Simulation summary

## AsIO5 (space group Cc), (11-1) surface
r²SCAN results
surface energy: 0.5 J/m^2

## Na3AgO2 (space group Ibam)
r²SCAN results
magnetic moment: 0.0 μB/atom

## HfCl (space group #166)
r2SCAN+D4 results
modulus of rigidity: 17 GPa
elastic modulus: 45 GPa

## Al2BaSb2O7 (space group #155), gap: HSE06, wavelength: 589, thickness: 500
r2SCAN with independent particles and HSE06's gap, where absorption reaches 1 per μm results
remark: by direct transitions alone, 0.29 eV above the indirect gap
absorption onset (α = 1 μm⁻¹): 4.78 eV

## PdHf2H2 (space group #139)
r²SCAN results
E_f: -0.6 eV atom⁻¹

## Sr3La4O9 (space group Cc)
HSE06 results
static dielectric constant κ: 27

## In2MnF6 (space group #2)
r2SCAN+rVV10 results
density: 5.44 g/cc
decomposition energy (negative if stable): -3 meV atom⁻¹
E_coh: 4.22 eV atom⁻¹

## Sr2CrTaO6 (space group Fm-3m)
r²SCAN results
E_f: -3.2 eV atom⁻¹

## GeS2 (space group #137)
r2SCAN+rVV10 results
E_f: -0.4 eV atom⁻¹
observed: GeS2 (phase not stated): formation enthalpy -125.4 kJ/mol (298 K)

## arsenopyrite-type RuSbTe (space group #14)
HSE06 results
theoretical E_g^dir: 1.27 eV
theoretical band gap including spin-orbit coupling: 1.06 eV
observed: band gap 0.5 eV (thermal gap, from data above 500 K, resistivity vs temperature), band gap 0.5 eV

## Al11La3 (space group #71)
r2SCAN with the coupling to phonons results
electronic heat capacity coefficient calculated with r2SCAN, after any correction for spin-orbit interaction: 10.86 mJ/(mol K²)

## BiGaLaSb (space group #20)
r2SCAN+rVV10 results
magnetic moment: 0.0 μB/atom

## Hf3Si (space group #63), spin-orbit: if heavy
Eliashberg theory (on r2SCAN's linear response, with PBEsol's spin-orbit correction) results
isotropic Eliashberg T_c (r2SCAN, SOC-corrected where applicable): 1.0 K
anisotropic Eliashberg T_c (r2SCAN, with any spin-orbit correction): 1.1 K
r2SCAN e-ph coupling parameter λ (incl. SOC correction, if any): 0.52
ω_log (r2SCAN, with any SOC correction): 11.0 meV
electronic heat capacity coefficient calculated with r2SCAN, after any correction for spin-orbit interaction: 10.30 mJ/(mol K²)
clean-limit London penetration depth (r2SCAN, with any spin-orbit correction): 73 nm

## BeZnO2 (space group #33), temperature: 300
Boltzmann equation in r2SCAN results
direction-averaged lattice contribution to the thermal conductivity at room temperature from Boltzmann transport theory at the r2SCAN level: 22.92 W m⁻¹ K⁻¹
smallest principal value of the lattice thermal conductivity tensor at room temperature calculated with the r²SCAN functional: 20.82 W m⁻¹ K⁻¹
lattice thermal conductivity anisotropy ratio κ_max/κ_min at room temperature (BTE, r2SCAN): 1.16
mean relative phonon linewidth at room temperature (BTE, r2SCAN): 0.91 %
wave-like tunneling fraction of the lattice thermal conductivity at room temperature from the Boltzmann transport equation with r2SCAN: 1.61 %

## AgAsO3 (space group #148)
r²SCAN results
incompressibility: 128 GPa

## Ti2Si (space group #140)
G₀W₀@r2SCAN results
G0W0 electron lifetime at 2 eV: 5.1 fs
G0W0 electron inelastic mean free path at 2 eV: 1.34 nm
G0W0 electron inelastic mean free path at 5 eV: 0.4 nm
hot-hole lifetime at 2 eV (G0W0): 3.7 fs
inelastic mean free path (IMFP) of 2 eV holes from G₀W₀: 1.3 nm

## Pd2Rh7Pr3 (space group #166), (01-12) surface plane
r²SCAN results
surface energy: 1.7 J/m^2

## Ni15Fe2La2 (space group #166)
r²SCAN results
cell volume per atom: 13 A^3/atom

## Ge2SeS (space group P21/m)
r2SCAN+rVV10 results
magnetic moment: 0.0 μB/atom

## VLiSiO4 (space group #63)
r2SCAN+U results
maximum local magnetic moment: 1.52 μ_B
saturation magnetization: 0.00 T
E(lowest non-FM order) − E(FM): -42 meV per magnetic atom

## Zn2AgCu (space group #225), (210) surface plane
r²SCAN results
surface energy: 1.2 J/m^2

## Rh2Mn2MgO8 (space group #44)
r2SCAN+U results
remark: the magnetic order is undecided
maximum local magnetic moment: 2.71 μ_B
saturation magnetization: 0.00 T
E(lowest non-FM order) − E(FM): 0.0 meV per magnetic atom

## SnGaAg5 (space group #15)
r²SCAN results
modulus of rigidity: 25 GPa
elastic modulus: 68 GPa

## Th2SI2 (space group R-3m)
rev-vdW-DF2 results
E_f: -1.4 eV atom⁻¹